Calculated properties

PBE0-D3(BJ) on r2SCAN+rVV10 geometries gives one H2O molecule in GeSe in the amorphous state (lowest-energy interstitial site of one cell, centre 3.1 Å from the nearest pristine host atom, shortest contact with the host O···Ge 3.01 Å) (remark: not checked against measurements; a learned potential made the glass) a dissolution energy (referenced to the free gas, negative if favorable) of -0.62 eV.
B3LYP-D4/C-PCM gives the intermediate in the aqueous cleavage of the Si-P bond of SiH2(OH)-PH2 (a cluster model of phosphorus-doped silicon) by HF2⁻ with NH4⁺ (3 further explicit waters, etchant at 1 mol/L, its parts already together, associative path; at this point: adduct) a Si–P(leaving group) distance of 2.292 Å, a Si-F bond length (entering group) of 1.858 Å and an angle subtended at the central atom by the added group and the leaving group of 86 degrees.
r2SCAN+rVV10 gives a substrate-free ZrO2 film 6 cation layers thick, cut parallel to the (101) plane of the tetragonal P42/nmc crystal (Sm in the cation layer nearest the surface, 2 Sm-for-Zr substitution and 1 missing O per 45 Å² cell, nothing adsorbed, axes of the 3.6 × 3.6 × 5.2 Å cell) (remark: not checked against measurements) a ⟨ECoN⟩ of Sm of 6.2, a ⟨d_bond⟩ of Sm of 2.344 Å, a mean Sm Bader charge of 2.15 e, a closest Sm···Sm contact distance of 3.64 Å, a distance from the O vacancy to the nearest Sm atom of 2.23 Å and a mean change in the vectors of bonds distant from the dopant sites of 0.03 Å.
DFT-HSE06 gives the Al_C–Mg_C pair in cubic diamond (carbon) (most stable geometry for each charge state) a relaxation volume in charge state +1 with the Fermi level at the valence band maximum of 16.7 Å³, a ΔV_rel (q = +1, EF = EC) of 17.5 Å³, a change in formation energy per unit tensile biaxial strain in the (001) plane for charge state +1 with the Fermi level at the valence band maximum of -862 meV/%, a strain sensitivity of the defect formation energy under [110] uniaxial tensile stress, signed minimum over orientations (q = +1, Fermi level at VBM) of -502 meV/% and a max ∂E_form/∂ε for [110] uniaxial stress, tension positive, maximum taken over orientations, charge state q = +1, εF = VBM of -352 meV/%.
r2SCAN on r2SCAN+rVV10 geometries predicts that an O atom (bonded to C, and to Hf of the surface) of intact adsorbed acetylacetone (enol) on hydroxylated (001) face of monoclinic-phase HfO2 bearing 7.6 bridging OH groups per square nanometer (areal coverage of 0.95 per square nanometer) (remark: at best metastable, as a reacted form is lower) has a ground-state Bader charge of O of -1.24 e, a final-state partial charge on O from Bader analysis, including the charge of the core hole of -0.74 e and an extra electrons in the adsorbate's Bader volumes with the core hole relative to the ground state (overestimate of charge transfer) of 0.14.
DFT-r2SCAN predicts that chromium impurity atoms dissolved in dimolybdenum carbide (Mo2C) [#60] (element-rich limits at μi = μi(pure element) or where a vacancy formation energy reaches zero, other compounds neglected) (remark: this method missed its lab check) has an activation energy for Mo-vacancy-mediated diffusion at equilibrium under Mo-rich conditions, referenced to the most stable site of 4.98 eV and an equilibrium activation energy Q for diffusion via Mo vacancies in the C-rich limit, measured from its lowest-energy site of 4.73 eV.
harmonic transition-state theory on r2SCAN+rVV10//rev-vdW-DF2 gives the reaction Ir(EtCp)(cod)* → Ir(cyclo[C(CHCH3)CHCHCHCH])(cod)* + H* on Ir(211) precovered with 7.7 NH per nm² (1.82 nm² cell, cod: 1,5-cyclooctadiene) (remark: the same calculation in rev-vdW-DF2 missed its lab check on clean surfaces' barriers; an adsorbed state may be short-lived; may be too fast, as any rise to the separated fragments isn't counted) a lg(k_fwd/s⁻¹) at 200 °C of 0.1, a lg(k_fwd/s⁻¹) at 300 °C of 2.3 and a lg(k_fwd/s⁻¹) at 400 °C of 4.0.
transition-state theory with Eckart tunneling on ωB97M-V//ωB97X-D3(BJ) predicts that the gas-phase ligand-transfer reaction leading from MoCl5 + Al(N(CH3)2)3 to Mo(N(CH3)2)Cl4 + Al(N(CH3)2)2Cl (remark: not checked against measurements; in ωB97M-V at 300 °C it's limited by collisions, so only an upper bound; overstated, as the saddle lies below the reactants) has a log₁₀ of the second-order rate constant (cm³ molecule⁻¹ s⁻¹) in the infinite-pressure limit at 100 °C of -9.7, a log₁₀ of the second-order rate constant (cm³ molecule⁻¹ s⁻¹) in the infinite-pressure limit at 200 °C of -9.6, a log₁₀ of the second-order rate constant (cm³ molecule⁻¹ s⁻¹) in the infinite-pressure limit at 300 °C of -9.6 and a log₁₀ of the second-order rate constant (cm³ molecule⁻¹ s⁻¹) in the infinite-pressure limit at 400 °C of -9.5.